Calculated properties

crystal & system & theory & scissile Pt–F bond distance [Å] & Mayer bond order (MBO) of the Pt–F bond cleaved during the reaction & scissile Al–H bond distance [Å] & Mayer bond order (MBO) of the Al–H bond cleaved during the reaction & r(Pt–H) for the bond made in the reaction [Å] & Mayer bond order for the platinum–hydrogen bond established in the course of the reaction \\
\hline
complex of PtH₂F₄ with AlH₂F formed when PtHF₅ and AlH₃ exchange ligands in the gas phase & triplet & ωB97X-D3(BJ) & 3.42 & 0.00 & 2.44 & 0.00 & 2.63 & 0.00 \\